BaKO₆Ta₂ [Fm-3m] | MACE-MPA-0 (machine-learned potential) | shear modulus (Hill average) 93.18 GPa | Young's modulus (Hill average) 236.0 GPa | elastic constant C11 326.6 GPa | elastic constant C12 89.36 GPa | elastic constant C44 79.23 GPa | Poisson's ratio (Hill average) 0.267
Cu₂GaMg [I-4m2] | MACE-MPA-0 (machine-learned potential) | shear modulus (Hill average) 24.36 GPa | Young's modulus (Hill average) 66.53 GPa | elastic constant C11 99.69 GPa | elastic constant C12 88.30 GPa | elastic constant C13 64.53 GPa | elastic constant C33 110.1 GPa
FeCoNi5 [R3m] | EAM (force field) | shear modulus (Hill average) 72.36 GPa | Young's modulus (Hill average) 189.9 GPa | elastic constant C11 299.0 GPa | elastic constant C12 117.9 GPa | elastic constant C13 89.69 GPa | elastic constant C33 322.7 GPa
GaMnSc [P4/nmm] | r2SCAN (remark: doubtful) | shear modulus (Hill average) 46.24 GPa | Young's modulus (Hill average) 116.4 GPa | elastic constant C11 112.2 GPa | elastic constant C12 86.95 GPa | elastic constant C13 38.41 GPa | elastic constant C33 171.3 GPa
B₃CTi₄ [Pm-3m] | PET-OMAD-S (machine-learned potential) | shear modulus (Hill average) 88.92 GPa | Young's modulus (Hill average) 231.6 GPa | elastic constant C11 426.4 GPa | elastic constant C12 79.65 GPa | elastic constant C44 54.90 GPa | Poisson's ratio (Hill average) 0.302
AlB₂LuO₆ [R-3] | MACE-MPA-0 (machine-learned potential) | shear modulus (Hill average) 93.04 GPa | Young's modulus (Hill average) 237.6 GPa | elastic constant C11 384.2 GPa | elastic constant C12 130.9 GPa | elastic constant C13 92.92 GPa | elastic constant C33 244.4 GPa
Au₂Cu₂In₃ [C2/m] | PET-MAD-S 1.6 (machine-learned potential) | shear modulus (Hill average) 23.80 GPa | Young's modulus (Hill average) 65.39 GPa | Poisson's ratio (Hill average) 0.374 | longitudinal speed of sound in a polycrystal 3.253 km/s | transverse speed of sound in a polycrystal 1.461 km/s | elastic Debye temperature 185.8 K
Al₅GaN₆Zr₁₂ [P-62m] | PET-OMat-S (machine-learned potential) | shear modulus (Hill average) 81.89 GPa | Young's modulus (Hill average) 202.5 GPa | elastic constant C11 232.8 GPa | elastic constant C12 78.53 GPa | elastic constant C13 79.64 GPa | elastic constant C33 212.9 GPa
Al₅FePdSr [Imm2] | PET-OMat-S (machine-learned potential) | shear modulus (Hill average) 37.31 GPa | Young's modulus (Hill average) 94.11 GPa | Poisson's ratio (Hill average) 0.261 | longitudinal speed of sound in a polycrystal 5.199 km/s | transverse speed of sound in a polycrystal 2.955 km/s | elastic Debye temperature 368.5 K
Mg₂Se₄Si [Fd-3m] | optPBE-vdW | shear modulus (Hill average) 29.54 GPa | Young's modulus (Hill average) 75.92 GPa | elastic constant C11 87.51 GPa | elastic constant C12 44.54 GPa | elastic constant C44 36.56 GPa | Poisson's ratio (Hill average) 0.285
VCu2Ge [I4/mmm] | PET-OMat-S (machine-learned potential) | shear modulus (Hill average) 17.20 GPa | Young's modulus (Hill average) 49.12 GPa | elastic constant C11 135.4 GPa | elastic constant C12 132.7 GPa | elastic constant C13 85.82 GPa | elastic constant C33 146.2 GPa
CdHg₂SeTe₂ [P3m1] | vdW-DF3-opt2 | shear modulus (Hill average) 11.88 GPa | Young's modulus (Hill average) 32.50 GPa | elastic constant C11 60.88 GPa | elastic constant C12 33.27 GPa | elastic constant C13 28.57 GPa | elastic constant C33 64.36 GPa
FeNTi₂ [P6₃/mmc] | PET-OMat-S (machine-learned potential) | shear modulus (Hill average) 65.47 GPa | Young's modulus (Hill average) 170.6 GPa | elastic constant C11 296.3 GPa | elastic constant C12 110.5 GPa | elastic constant C13 65.34 GPa | elastic constant C33 240.1 GPa
CdNi₂Sc [Fm-3m], constrained to the ScPd₂Cd lattice | SevenNet-l3i5 (machine-learned potential) | shear modulus (Hill average) 15.82 GPa | Young's modulus (Hill average) 42.97 GPa | elastic constant C11 63.43 GPa | elastic constant C12 44.18 GPa | elastic constant C44 22.06 GPa | Poisson's ratio (Hill average) 0.358
Ag₂Cl₆Zr [R-3] | rev-vdW-DF2 | shear modulus (Hill average) 6.89 GPa | Young's modulus (Hill average) 18.79 GPa | elastic constant C11 32.27 GPa | elastic constant C12 20.81 GPa | elastic constant C13 16.32 GPa
Ag₅Al₂Ca₂ [P4/mmm] | PET-OMAD-S (machine-learned potential) | shear modulus (Hill average) 13.04 GPa | Young's modulus (Hill average) 36.66 GPa | elastic constant C11 87.37 GPa | elastic constant C12 41.22 GPa | elastic constant C13 64.08 GPa | elastic constant C33 78.89 GPa
C5N4 [R3c] | rev-vdW-DF2 | shear modulus (Hill average) 8.72 GPa | Young's modulus (Hill average) 20.06 GPa | elastic constant C11 20.60 GPa | elastic constant C12 2.22 GPa | elastic constant C13 2.83 GPa
Al₇Pt₅Ti₂ [Cmmm] | PET-OMat-S (machine-learned potential) | shear modulus (Hill average) 53.69 GPa | Young's modulus (Hill average) 144.8 GPa | Poisson's ratio (Hill average) 0.349 | longitudinal speed of sound in a polycrystal 4.817 km/s | transverse speed of sound in a polycrystal 2.321 km/s | elastic Debye temperature 315.0 K
Zn2SnSe4 [I-42m] | PBEsol | shear modulus (Hill average) 21.23 GPa | Young's modulus (Hill average) 53.18 GPa | elastic constant C11 50.64 GPa | elastic constant C12 24.52 GPa | elastic constant C13 28.82 GPa
Hf₂Pt₃Si₄ [P-3m1] | PET-OMat-S (machine-learned potential) | shear modulus (Hill average) 26.86 GPa | Young's modulus (Hill average) 75.50 GPa | elastic constant C11 168.6 GPa | elastic constant C12 100.7 GPa | elastic constant C13 120.7 GPa | elastic constant C33 187.2 GPa
Ga3Al2N2P3 [Cm] | SevenNet-0 (machine-learned potential) | shear modulus (Hill average) 33.69 GPa | Young's modulus (Hill average) 88.79 GPa | Poisson's ratio (Hill average) 0.318 | Vickers hardness (empirical estimate) 5.087 GPa | longitudinal speed of sound in a polycrystal 5.797 km/s | transverse speed of sound in a polycrystal 2.995 km/s
CuIn₆Ni₂Pd [Pm] | SevenNet-0 (machine-learned potential) | shear modulus (Hill average) 15.92 GPa | Young's modulus (Hill average) 45.06 GPa | Poisson's ratio (Hill average) 0.415 | longitudinal speed of sound in a polycrystal 3.595 km/s | transverse speed of sound in a polycrystal 1.371 km/s | elastic Debye temperature 173.1 K
InAl3P2Sb2 [Cmm2] | PBEsol | shear modulus (Hill average) 32.03 GPa | Young's modulus (Hill average) 82.25 GPa | Poisson's ratio (Hill average) 0.284 | Vickers hardness (empirical estimate) 4.837 GPa | longitudinal speed of sound in a polycrystal 5.122 km/s
FeMnNi₆ [P4/mmm] | MACE-MPA-0 (machine-learned potential) | shear modulus (Hill average) 102.1 GPa | Young's modulus (Hill average) 261.8 GPa | elastic constant C11 292.8 GPa | elastic constant C12 151.2 GPa | elastic constant C13 152.9 GPa | elastic constant C33 298.8 GPa